Computed values

With transition-state theory on r2SCAN+rVV10, we obtain for bis(ethylcyclopentadienyl)ruthenium adsorbed on a full inhibitor layer of butylphosphonic acid (bound by BuPO3H2 → PC4H10O3* + ½ H2; 5.4 per nm²), less one molecule per cell, on pristine Cu(111) (1.48 nm² cell, gas at 10 Pa) (remark: not checked against measurements; the reference layer relaxed to a lower form; with estimated vibrations) a log10 of the fractional coverage of physisorbed or chemisorbed intact molecules in equilibrium with the gas at 250 °C, not counting reactions of -9.6.
With transition-state theory on optB88-vdW//r2SCAN+rVV10, we obtain for bis(cyclopentadienyl)ruthenium adsorbed on α-cristobalite SiO2(101) with 4.9 single silanols per nm² (1.63 nm² cell, gas at 10 Pa) (remark: not checked against measurements) a log10 of the fractional coverage of physisorbed or chemisorbed intact molecules in equilibrium with the gas at 250 °C, not counting reactions of -4.6.
Calculations on tricarbonyl(trimethylenemethane)ruthenium adsorbed on a full inhibitor layer of aniline (bound by aniline → C6H6N* + H*; 1.7 per nm²) on bare amorphous HfO2 (1.19 nm² cell, gas at 10 Pa) with transition-state theory on HSE06-D3(BJ)//r2SCAN+rVV10 (remark: not checked against measurements; one patch of a glass that a learned potential made; with estimated vibrations) yield a log10 of the fractional coverage of physisorbed or chemisorbed intact molecules in equilibrium with the gas at 250 °C, not counting reactions of -5.8.
Calculations on tris(cyclopentadienyl)lanthanum adsorbed on a full inhibitor layer of butanethiol (bound by BuSH → C4H9S* + ½ H2; 6.1 per nm²) on pristine W(110) (1.48 nm² cell, gas at 10 Pa) with transition-state theory on optB88-vdW//r2SCAN+rVV10 (remark: not checked against measurements; with estimated vibrations) yield a log10 of the fractional coverage of physisorbed or chemisorbed intact molecules in equilibrium with the gas at 250 °C, not counting reactions of -6.7.
Calculations on bis(ethylcyclopentadienyl)manganese adsorbed on pristine Ru(0001) (1.01 nm² cell, gas at 10 Pa) with transition-state theory on r2SCAN+rVV10 (remark: crowded by its periodic images; the adsorbed molecule has a nearly broken bond; the gas's spin state is unsure) yield a log10 of the fractional coverage of physisorbed or chemisorbed intact molecules in equilibrium with the gas at 250 °C, not counting reactions of 0.0.
Calculations on MoF6 adsorbed on a full inhibitor layer of acetylacetone (enol) (bound by Hacac → C5H7O2* + ½ H2; 3.3 per nm²) on pristine Mo(110) (1.54 nm² cell, gas at 10 Pa) with transition-state theory on r2SCAN+rVV10 (remark: not checked against measurements; each molecule is taken to wait as the bound ion; the adsorbed precursor is ionized, so this holds only at about one per cell; with estimated vibrations) yield a log10 of the fractional coverage of physisorbed or chemisorbed intact molecules in equilibrium with the gas at 400 °C, not counting reactions of -0.2.
With transition-state theory on rev-vdW-DF2//r2SCAN+rVV10, we obtain for tricarbonyl(trimethylenemethane)ruthenium adsorbed on a full inhibitor layer of 2,2,6,6-tetramethyl-3,5-heptanedione (enol) (bound by Hthd → C11H19O2* + ½ H2; 1.7 per nm²) on clean TiN(100) surface (1.78 nm² cell, gas at 10 Pa) (remark: not checked against measurements; with estimated vibrations) a log10 of the fractional coverage of physisorbed or chemisorbed intact molecules in equilibrium with the gas at 250 °C, not counting reactions of -10.9.
With transition-state theory on r2SCAN+rVV10, we obtain for tetrakis(ethylmethylamido)hafnium adsorbed on amorphous Si3N4 with 4.3 F and 4.3 NH per nm² (1.16 nm² cell, gas at 10 Pa) (remark: not checked against measurements; crowded by its periodic images; one patch of a glass that a learned potential made; the slab has a lower form) a log10 of the fractional coverage of physisorbed or chemisorbed intact molecules in equilibrium with the gas at 250 °C, not counting reactions of -6.5.